crystal; system; theory; remark; result
gaseous SiBrI3; name: bromotriiodosilane; CCSD(T)//ωB97X-D3(BJ); -; vertical ionization energy 9.44 eV
amorphous In2O3 (a-In2O3); O atom (neighbours In at 2.08 Å (which has 5 O), In at 2.15 Å (5 O), In at 2.22 Å (5 O)), melt-quench model no. 3, without defects, 1 eV smearing, energy calibration from the experimental ZnO peak position; LAK with a full core hole on r²SCAN geometries; "such values missed their lab check; a learned potential made the glass"; "onset of the O K-edge absorption (where the cross-section reaches 0.25 Mb) 531.00 eV; centroid of the O K-edge absorption (over 528 to 548 eV) 538.03 eV; peak energy of the O K-edge absorption (1st of 3 peaks) 532.9 eV; peak energy of the O K-edge absorption (2nd of 3 peaks) 536.7 eV; peak energy of the O K-edge absorption (3rd of 3 peaks) 542.7 eV"
reaction Ta(SH)(g) + e⁻ → Ta(g) + SH⁺(g) + 2e⁻; -; r²SCAN-D4//ωB97X-D3(BJ); "not checked against measurements; a ground state's spin is unsure; an atom's spin-orbit lowering may be too small"; thermochemical threshold energy at 0 K 13.99 eV
CsCl-type RuAl(110) / about 5 Å of melt-quenched TaN / CsCl-type RuAl(110) junction; most stable of 3 small samples, stacking sequence given bottom to top, close-packed rows aligned; r²SCAN; "this method missed its lab check; a learned potential made the glass; the film has reacted with the leads; it has moments that may be an artifact"; "rigid work of separation (at the weakest rigid cut) 4.44 J/m²; relaxed work of separation (at the weakest rigid cut) 3.50 J/m²; rigid work of separation (between the lower RuAl and the TaN) 4.44 J/m²; rigid work of separation (between the TaN and the upper RuAl) 4.79 J/m²"
AbC AbC-stacked parallel PtSe2-on-ZrS2 heterobilayer; anion positions in capital letters, lowest plane first, strained to remove the lattice mismatch; r²SCAN+rVV10; not checked against measurements; "interlayer spacing between the facing atomic planes 3.002 Å; electrostatic potential step (vacuum above minus below) 8.4 mV; interlayer shear mode of rigid layers 18.9 cm-1; interlayer breathing mode of rigid layers 32.1 cm-1; electron transfer from the lower layer to the upper -0.27 ×10¹² cm⁻²"
dissociative (e,2e) reaction of gas-phase HCOCl leading to neutral CHCl and the O⁺ ion; -; CCSD(T)//ωB97X-D3(BJ); "not checked against measurements; a ground state's spin is unsure; spin-contaminated"; thermochemical threshold energy at 0 K 21.21 eV
hydrogen-terminated silicon (100)-(2×1) with one hydrogen atom at each end of every dimer; band of the symmetric C-H stretch of CH2 bonded to C and N (one mode per cell) at the reacting site after the step Si-H* + Hf(NEtMe)4 → Si-Hf(NEtMe)3* + HNEtMe, lateral cell size 1.2 nm²; r²SCAN+rVV10; the product may have lower forms; "harmonic wavenumber 2892 cm-1; anharmonic wavenumber (Morse estimate) 2753 cm-1; harmonic wavenumber with D in place of H 2106 cm-1"
nitrogen vacancy near the Si3N4/Si(001) interface; interface 2, depth 0.2 Å into a-Si3N4, 3 silicon neighbors; TASK; "one site in one model; one charge is only metastable; the same calculation in HSE06 missed its lab check"; transition level above valence band of Si (+3/+2) -0.20 eV
amorphous In-Ga-Zn-O (In:Ga:Zn = 4:2:3); nearest metal to an H on metal at an O vacancy holding two H (charge +2); r²SCAN ΔSCF; "not checked against measurements; a learned potential made the glass; without the cell's charged background, about 0.2 eV higher per unit of positive charge"; "core-level In 3d binding-energy shift (relative to its element's mean in the defect-free film, mean over 4 sites where that is In) 0.14 eV; core-level In 3d binding-energy shift (relative to its element's mean in the defect-free film, lowest of 4 sites where that is In) -0.15 eV; core-level In 3d binding-energy shift (relative to its element's mean in the defect-free film, highest of 4 sites where that is In) 0.42 eV"
SiBrI* → SiBr* + I* on the Si/Ti-terminated C54-TiSi2(131) surface (lattice parameters a < b < c); -; harmonic transition-state theory on RPBE//rev-vdW-DF2; "a bond is so stretched that an adsorbate may be little more than its pieces; a lower path, on which other bonds change too, may exist; the barrier may be far too high, as the path may not begin at the reactant's lowest pose; the path may not begin at the reactant's pose"; "log10 of the forward rate constant in s⁻¹ (200 °C) 2.5; log10 of the forward rate constant in s⁻¹ (300 °C) 4.3; log10 of the forward rate constant in s⁻¹ (400 °C) 5.6"
subsurface interstitial B under the Ru/Si-terminated CsCl-type RuSi(110) surface; energetically most favourable site 2.15–4.3 Å into the slab, at 1.4 B atoms per square nanometre; r²SCAN+rVV10 on rescaled rev-vdW-DF2 geometries; the same calculation in rev-vdW-DF2 missed its lab check on pure metals; "absorption energy (B taken from gaseous BH3 minus 3/2 H2, negative if exothermic) 1.07 eV; energy relative to B on the surface 1.01 eV"
clean TiN(100); N atom (bonded to O, and to Ti of the surface) of intact adsorbed NO, surface concentration Γ = 0.86 nm⁻²; r²SCAN+rVV10; -; "bond length N-O 1.32 Å; bond length N-Ti (to the surface) 1.82 Å; height above the adsorbate-free surface's top heavy atom 1.8 Å"
the gas-phase dissociation dmbd → CH3C(CH2)C(CH)CH3 + H; parent molecule: 2,3-dimethyl-1,3-butadiene; PBE0-D3(BJ)//ωB97X-D3(BJ); not checked against measurements; bond dissociation energy at 0 K 4.61 eV
B2H6 adsorbed on amorphous Si3N4 (NH2: 4.3 nm⁻², NH: 4.3 nm⁻²); coverage 0.86 per nm², reacted: 1 of its B on 1 N, rearranged, and in the adsorbate 1 B-H bond opened; rev-vdW-DF2//r²SCAN+rVV10; "not checked against measurements; one small patch, and a learned potential made the glass; the surface is metastable, as it has a lower form; other products may be lower"; reactive adsorption energy from the gas (negative if exothermic) -0.97 eV
Si–H oxidation reaction between Si(OH)3-H and CH3C(O)OOH in water; stepwise oxidative pathway, 1 M etchant, 3 added explicit waters; ωB97M-V/SMD//B3LYP-D4; this method missed its lab check; "Gibbs energy of the reactant complex relative to the separated reactants (25 °C) 10.5 kJ/mol; Gibbs energy of the first intermediate relative to the separated reactants (adduct, 25 °C) 66.2 kJ/mol; Gibbs energy of the second transition state relative to the separated reactants (2 H transfers, 25 °C) 70.2 kJ/mol; Gibbs energy of the second intermediate relative to the separated reactants (adduct, 25 °C) 44.0 kJ/mol; Gibbs energy of the product complex relative to the separated reactants (25 °C) -439.9 kJ/mol"
dimerized Ge(100)-(2×1) slab with one Ge–OH and one Ge–H bond per dimer (all Ge–OH on the same side of the row); band of the bend of OH bonded to Ge (2 modes per cell) at the reacting site after the step O-H* + MoO2Cl2 → O-MoO2Cl* + HCl, lateral cell size 1.3 nm²; r²SCAN+rVV10; the product may have lower forms; "harmonic wavenumber of the band's lowest mode 902 cm-1; harmonic wavenumber of the band's highest mode 930 cm-1; harmonic wavenumber (as seen by a field normal to the surface) 902 cm-1; harmonic wavenumber (as seen by a field parallel to the surface) 917 cm-1"
the gas-phase reaction Ir(cod)Cp → Ir(cyclo[CH2CH2CHCHCH2CHCHCH])Cp + H; cod: 1,5-cyclooctadiene; optB88-vdW//PBE0-D3(BJ); not checked against measurements; reaction enthalpy at 298 K 367.6 kJ/mol
loss of one H atom from adsorbed CH2NH2 to the Mo(321) surface, leaving CHNH2* and H*; -; harmonic transition-state theory on r²SCAN+rVV10//rev-vdW-DF2; the same calculation in rev-vdW-DF2 missed its lab check on barriers; "log10 of the forward rate constant in s⁻¹ (200 °C) 5.6; log10 of the forward rate constant in s⁻¹ (300 °C) 6.8; log10 of the forward rate constant in s⁻¹ (400 °C) 7.6; log10 of the backward rate constant in s⁻¹ (300 °C, per site at unit coverages) 4.6"
process e⁻ + Fe(NO)2 → Fe(NO) + NO⁻ (dissociative attachment, gas phase); -; PBE0-D3(BJ)//ωB97X-D3(BJ); "not checked against measurements; a ground state's spin is unsure"; thermochemical threshold energy at 0 K 2.25 eV
Y-doped ferroelectric orthorhombic ZrO2 (Pca2_1) with 12.5% of the cations substituted, the dopants clustered on neighboring sites and charge-compensating vacancies on 3.12% of the O sites; no external stress, supercell composition Zr28Y4O62; HSE06; "not checked against measurements; the polar phase is strongly distorted"; "Hill bulk modulus 201 GPa; Hill shear modulus 89 GPa"
free-standing ZrO2 slab (parent phase: tetragonal P42/nmc, orientation: (101), cation layers: 3); Miller indices refer to a 3.6 × 3.6 × 5.2 Å cell, 4 O per 45 Å² cell on each surface replaced by 2 F each; one-shot HSE06 on r²SCAN+rVV10 orbitals and geometries; "this method missed its lab check; it may have no barrier to the lower form; only metastable; the k-mesh can miss a band edge"; ionisation energy (from the bulk band edge, mean of both faces) 11.00 eV
a shorted capacitor of tetragonal (P4mm) KNbO3 (001) between Ag(001) electrodes; 17 cation planes thick, ending in KO, fcc Ag strained to fit the film, abrupt single-domain model; r²SCAN+rVV10; "this method missed its lab check; sensitive to the k-mesh; carriers spilled into the film in r2SCAN+rVV10, so barriers and fields reflect a pinned band edge, not the interface; includes any change in the interface's bonding"; "change in the electron barrier on polarization switching (pointing away from the electrode minus toward it) 0.89 eV; change in the electron barrier on polarization switching (pointing away from the electrode minus toward it, scaled to a thick film) 1.72 eV; effective screening length 0.201 Å"
the gas-phase dissociative electron attachment e⁻ + PHCl → PH⁻ + Cl; -; B2GP-PLYP-D3(BJ)//ωB97X-D3(BJ); not checked against measurements; thermochemical threshold energy at 0 K 2.34 eV
gaseous AlF2(CO); name: carbonyldifluoroaluminium; ωB97M-V//ωB97X-D3(BJ); not checked against measurements; adiabatic electron affinity (the anion is in loosely held pieces) 1.88 eV
silicon-doped P6₃mc GaN with 1.39% substitution on the nitrogen sublattice (6.1×10²⁰ dopant atoms/cm³); neutral dopants in a periodic supercell, undoped r2SCAN lattice parameters, without SOC; LAK on r²SCAN geometries; "not checked against measurements; the valence band edge is ill-defined"; "calculated mean energy of the majority-spin impurity band in the gap (above the valence band edge) 0.58 eV; calculated bottom of the majority-spin impurity band in the gap (above the valence band edge) 0.49 eV; calculated top of the majority-spin impurity band in the gap (above the valence band edge) 0.65 eV; filling of the majority-spin impurity band in the gap 100 %; share on Si of the majority-spin impurity band in the gap 22 %; share on Si's neighbors of the majority-spin impurity band in the gap 25 %"
gas-phase bond cleavage in TiF4⁻ yielding TiF3 + F⁻; -; ωB97M-V//ωB97X-D3(BJ); not checked against measurements; dissociation energy at 0 K 3.99 eV
amorphous Ta2O5 with 4.7 OH per nm²; tricarbonyl(1,3-cyclohexadiene)ruthenium adsorbed, 1.27 nm² cell; optB88-vdW//r²SCAN+rVV10; "not checked against measurements; one patch of a glass that a learned potential made; the slab has a lower form"; molecular adsorption energy (negative if bound) -1.25 eV
clean a-InGaZnO4 slab; "surface O atom (bonded to H, Ga and In; 0.1 Å below the adsorbate-free surface's top heavy atom) beside reacted HF (split into F (on In and Zn) and H (on O)), surface concentration Γ = 0.86 nm⁻²"; r²SCAN ΔSCF on r²SCAN+rVV10 geometries; "its lab check passed, but had no case like this; one small patch, and a learned potential made the glass; other products may be lower"; "core-level O 1s binding energy (from the vacuum level of the adsorbate-free surface, calibrated to one measured line) 538.76 eV; core-level O 1s binding-energy shift (relative to the substrate's own line) 2.72 eV; initial-state part of the O 1s shift (relative to the substrate's own line) 1.45 eV; final-state (screening) part of the O 1s shift (relative to the substrate's own line) 1.27 eV"
Hf0.5Zr0.5O2:(Al,Ta) in the polar Pca2₁ phase, on 12.5% and 12.5% of cation sites respectively; cell and ions relaxed to zero stress, single Hf12Zr12Al4Ta4O64 SQS cell, single-domain state, 1 along the long axis, 3 along P measured from the fluorite phase; r²SCAN+rVV10; not checked against measurements; "elastic constant C11 231 GPa; elastic constant C22 366 GPa; elastic constant C33 350 GPa; elastic constant C23 114 GPa; elastic constant C13 43 GPa; elastic constant C12 86 GPa"
interstitial H at the (111) twin boundary in NiSi with the MnP structure; area per solute atom of 1.14 nm²; RPBE; "not checked against measurements; the cut leaves faces that lie above the crystal's plain ones"; Rice-Wang change in the work of separation per solute atom (negative if embrittling) (solute at its most stable site on either fracture surface) -0.95 eV
a-SiO2 (1 OH per 6 Si, Si36O75H6 supercell); one Ar atom, at the bottleneck of one simulation cell, centered 0.73 Å from the nearest atom of the unperturbed glass, shortest guest–host contact Ar···H 2.52 Å; r²SCAN+rVV10; the glass is a bond-switching model; "length of the hop over the barrier 5.9 Å; largest net move of an atom of the glass in the hop over the barrier 1.5 Å; barrier of that single hop from its shallower side (at coarser settings) 0.75 eV; barrier of that single hop from its deeper side (at coarser settings) 1.03 eV"
cyclo[CH2CHCHCHCHCH] adsorbed on Al-terminated RuAl(100); -; r²SCAN+rVV10//rev-vdW-DF2; the same calculation in rev-vdW-DF2 missed its lab check; formation energy (against CH4(g) and H2(g)) 6.19 eV